Computed values

When the etch step (*O)3Si(OH) + COF2(g) → (*O)3SiF + COF(OH)(g) (COF2 replacing OH) on amorphous SiO2 with 4.1 OH per nm² (at a site where one Si atom starts bonded to O at 1.59, O at 1.61, O at 1.64, O at 1.65 Å, 1.45 nm² cell) is calculated with HSE06-D3(BJ)//r2SCAN+rVV10 (remark: r2SCAN+rVV10 missed its lab check on barriers; one patch of a glass that a learned potential made; one site of one small amorphous model; the surface is metastable, as it has a lower form), the activation barrier (from the adsorbed state) is 1.50 eV, the transition-state energy (relative to the separated reactants) is 1.07 eV and the reverse barrier (from the adsorbed products) is 2.14 eV.
When the etch step (*Si)SiF3 → *SiF + SiF2(g) (SiF2 leaving) on Si(111), with one H on each top Si atom (1.15 nm² cell) is calculated with ωB97M-V//r2SCAN+rVV10 (remark: r2SCAN+rVV10 missed its lab check on barriers), the activation barrier is 2.13 eV, the reverse barrier (from the adsorbed products) is 0.37 eV and the overall barrier (largest rise from any state to a later one, desorption included) is 2.13 eV.